Simulation summary

Mn3Co2IrSi6 (space group C2/m) by r2SCAN+rVV10 (remark: doubtful: it includes the strain energy of another functional's geometry) => energy of mixing from MnCoSi2 and MnIrSi2 in the P4/mmm structure 16.05 meV/atom